Simulation summary

DFT-PBEsol gives SiGe (Cm) (+4.5% shear strain between [010] and [001]) (remark: doubtful: the gap is so narrow that the bands may be inverted) a me* of 0.28 m_0. MS2 gives monoclinic ordered Mg0.5Cd0.5WO4 (P2, no. 3) (+2.4% axial strain in the [001] direction) a me* of 2.78 m_0. SCAN predicts that trigonal sulfur (P3221, no. 154) has a me* of 1.34 m_0. PBE+D3(BJ) gives trigonal ordered GaTe0.25Se0.5S0.25 (P3m1, no. 156) a me* of 0.11 m_0.